orthorhombic N₂SiZn (space group Pna2₁), +3% uniaxial strain along [010]
functional: mBJ
harmonic average of the effective mass of holes over crystal directions: 1.311 m₀

NaTaSeS (space group P-6m2)
functional: PBE
remark: doubtful
harmonic average of the effective mass of holes over crystal directions: 0.490 m₀

SiGe5N8 (space group I-4), +1% biaxial strain in the (001) plane
functional: PBE
remark: doubtful
harmonic average of the effective mass of holes over crystal directions: 1.510 m₀

ordered W₀.₅Mo₀.₅Te₂, two-dimensional structure, +1.6% biaxial strain in its plane
functional: r2SCAN
harmonic average of the effective mass of holes over crystal directions: 0.463 m₀
strain energy per atom: 5.948 meV atom⁻¹
mean in-plane stress (σxx + σyy)/2 (negative in compression): 1.655 N/m

BrNZr, two-dimensional structure
functional: RPBE
harmonic average of the effective mass of holes over crystal directions: 1.845 m₀

YGaAlN3 (space group Cm), -1.5% uniaxial strain along [100]
functional: PBE
harmonic average of the effective mass of holes over crystal directions: 1.214 m₀
strain energy per atom: 1.471 meV atom⁻¹
uniaxial tensile stress (negative in compression): -2.325 GPa

Na6Cl5Br (space group Cmmm), -1.5% biaxial strain in the (010) plane, other dimensions held
functional: rev-vdW-DF2
harmonic average of the effective mass of holes over crystal directions: 1.292 m₀

TlInI2 (space group P4/mmm)
functional: WC
remark: doubtful
harmonic average of the effective mass of holes over crystal directions: 0.247 m₀

BiCuF₄ (space group R3̄m), at 7.5 GPa
functional: PBE
remark: doubtful
harmonic average of the effective mass of holes over crystal directions: 5.708 m₀

ordered Zn₀.₅Cd₀.₅CO₃ (space group R3̄)
functional: WC
harmonic average of the effective mass of holes over crystal directions: 1.855 m₀

ordered AlSe₀.₅S₀.₅ (space group R3m)
functional: PBE+D3(BJ)
harmonic average of the effective mass of holes over crystal directions: 0.509 m₀
G_Hill: 19.59 GPa
Hill-averaged Young's modulus: 48.96 GPa
elastic stiffness coefficient c11: 102.7 GPa
elastic stiffness coefficient c12: 27.02 GPa

Br₃CsCu₂ (space group Cmcm)
functional: PBEsol
harmonic average of the effective mass of holes over crystal directions: 1.562 m₀

Mg2Zn3O5 (space group Imm2)
functional: PW91
harmonic average of the effective mass of holes over crystal directions: 1.223 m₀

KLaO₆Zr₂ (space group Amm2)
functional: PBE
harmonic average of the effective mass of holes over crystal directions: 1.458 m₀

ordered Mg₀.₅Cd₀.₂₅Hg₀.₂₅Te (space group Cm), +0.75% biaxial strain in the (001) plane
functional: PBEsol
harmonic average of the effective mass of holes over crystal directions: 0.221 m₀
strain energy per atom: 0.541 meV atom⁻¹
mean in-plane stress σ∥ (positive = tensile): 0.356 GPa

β-N₄Si₃ (space group P6₃/m), +3% biaxial strain in the (11-20) plane
functional: PBE+D3
harmonic average of the effective mass of holes over crystal directions: 1.021 m₀

ordered Ge₀.₅Si₂.₅N₄ (space group Pm), -1% biaxial strain in the (010) plane
functional: MS2
harmonic average of the effective mass of holes over crystal directions: 1.049 m₀

AlO₆Sr₂Ta (space group P4/mmm), +1.5% biaxial strain in the (110) plane
functional: PBEsol
remark: doubtful
harmonic average of the effective mass of holes over crystal directions: 1.238 m₀

S₄Se₂Sn₃ (space group P3̄m1)
functional: PBE
remark: doubtful
harmonic average of the effective mass of holes over crystal directions: 0.602 m₀

AlGaO₃ (space group Cm), +2.4% shear strain between [001] and [010]
functional: PBE
harmonic average of the effective mass of holes over crystal directions: 3.382 m₀
strain energy per atom: 0.914 meV atom⁻¹
stress in shear: 1.181 GPa

Al₂GaO₆Sc (space group R3), -1.5% biaxial strain in the (0001) plane
functional: PBEsol
harmonic average of the effective mass of holes over crystal directions: 1.610 m₀
strain energy per atom: 6.909 meV atom⁻¹
mean in-plane stress σ∥ (positive = tensile): -7.407 GPa

MoO₉W₂ (space group Cmmm), +1.12% shear strain between [010] and [100]
functional: PBEsol
remark: doubtful: the gap is so narrow that the bands may be inverted
harmonic average of the effective mass of holes over crystal directions: 1.832 m₀

CsTlClF2 (space group Imm2)
functional: PBEsol
harmonic average of the effective mass of holes over crystal directions: 0.976 m₀

AlB₂N₃ (space group Fmm2), at 1 GPa
functional: PBE
remark: doubtful
harmonic average of the effective mass of holes over crystal directions: 1.022 m₀

Cs₄PdPt (space group R3̄m)
functional: PBE
remark: doubtful
harmonic average of the effective mass of holes over crystal directions: 2.835 m₀

ordered MoS₀.₂₅Se₁.₇₅ (space group Pm), -2.4% uniaxial strain along [100]
functional: PBE+D3(BJ)
harmonic average of the effective mass of holes over crystal directions: 0.983 m₀
strain energy per atom: 6.768 meV atom⁻¹
uniaxial tensile stress (negative in compression): -4.580 GPa

O₂PbSTi (space group P4mm), at 5 GPa
functional: r2SCAN
harmonic average of the effective mass of holes over crystal directions: 0.423 m₀

B₂NP, two-dimensional structure, +0.8% uniaxial strain along a shortest lattice vector
functional: GFN1-xTB (tight binding)
harmonic average of the effective mass of holes over crystal directions: 0.331 m₀
strain energy per atom: 1.067 meV atom⁻¹
uniaxial membrane stress (negative in compression): 1.212 N/m

ordered GaP₀.₅As₀.₅ (space group Pmn2₁), +2% biaxial strain in the (001) plane
functional: LDA+SOC
harmonic average of the effective mass of holes over crystal directions: 0.101 m₀

Nb₂NiO₈Sn (space group C2/m), +1% biaxial strain in the (001) plane, other dimensions held
functional: PBE
remark: doubtful
harmonic average of the effective mass of holes over crystal directions: 7.090 m₀

h-BN (space group P63/mmc), at 1.5 GPa
functional: WC
remark: doubtful
harmonic average of the effective mass of holes over crystal directions: 0.902 m₀

BiIO₂Sr (space group Cmcm)
functional: PBEsol+D3
remark: doubtful
harmonic average of the effective mass of holes over crystal directions: 1.803 m₀